Crystal; Case; Functional; Remark; Result
low-density a-InGaZnO₄ (ρ = 4.75 g/cm³); "O atom (neighbours Ga at 1.81 Å (which has 3 O), Zn at 1.91 Å (4 O), In at 2.08 Å (5 O); 3.01 Å from the defect) at an O vacancy (charge +1; the missing O was bonded to 1 In and 2 Ga; nearest metals In at 1.8 Å, Ga at 1.8 Å, Ga at 2.8 Å, Ga at 3.2 Å and Zn at 3.6 Å)"; HSE06 on r²SCAN geometries; "not checked against measurements; a learned potential made the glass; this form is never the stable one in HSE06"; "one-third of the trace of the ¹⁷O hyperfine tensor -37.8 MHz; ¹⁷O HFC tensor principal value of least magnitude -28.0 MHz; intermediate-magnitude principal component of the oxygen-17 hyperfine interaction -28.1 MHz; principal value of A(¹⁷O) with the largest magnitude -57.2 MHz"
methylated amorphous SiO2 (a model of SiOCH), with 2.8 Si-CH3 and 1.4 OH per nm²; "reaction EtSH → SEt* + H* (by S-H scission, opening one of the surface's Si-O bonds; EtSH = ethanethiol), 1.45 nm² cell"; ωB97M-V//r²SCAN+rVV10; "not checked against measurements; one patch of a glass that a learned potential made; the slab may have a lower form"; ΔE, separated reactants → adsorbed products -0.35 eV